We ran HSE06 on IrRh8(001) [I4/mmm] (3.8 Å slab) and found that its computed Eg is 0.00 eV.
When BeZn2Se2Te(11-20) [P3m1] (6.0 Å slab) is calculated with PBEsol, the computed Eg is 1.68 eV.
When Ti3Ir2NiIn2Al [Amm2] is calculated with r2SCAN-L, the computed Eg is 0.00 eV.
We ran mTASK on ZrIn2Ga [I4/mmm] and found that its computed Eg is 0.00 eV.
When a thin film exposing the (001) face of EuCrO3 (roughly 8 Å in thickness, outermost O sites occupied by Se) is calculated with PBEsol, the computed Eg is 0.00 eV.
When lutetium scandate(001) [Pnma] (10.6 Å slab) is calculated with PBEsol, the computed Eg is 3.46 eV.
We ran HSE06 on TaNb5Co4Cu2 [I4/mmm] and found that its computed Eg is 0.00 eV.
When Zr2N2O(100) [I4/mmm] (10.0 Å slab) is calculated with HISS, the computed Eg is 3.74 eV.
We ran HSE06+D3(BJ) on Co2AsTe2 [P6_3/mmc] and found that its computed Eg is 0.00 eV.
We ran HSEsol on RbZnI3(001) [C2/m] (17.5 Å slab) and found that its computed Eg is 4.25 eV.
When SrSnS2(110) [P2_1/m] (8.8 Å slab) is calculated with LDA, the computed Eg is 0.80 eV.
When ordered Hg0.5Mg0.5Te(11-20) [R3m] (6.9 Å slab) is calculated with HSE06@PBE, the computed Eg is 1.98 eV.
We ran vdW-DF-cx on Pd2AuSn4(10-11) [R-3m] (3.7 Å slab) and found that its computed Eg is 0.00 eV.
When HfNiGe2(100) [Pmn2_1] (7.8 Å slab) is calculated with PBEsol, the computed Eg is 0.00 eV.
We ran PBEsol on Rh2AgSi(110) [P4/mmm] (6.1 Å slab) and found that its computed Eg is 0.00 eV.
We ran r2SCAN-L on MgCdHg3Te5 [Imm2] and found that its computed Eg is 0.32 eV.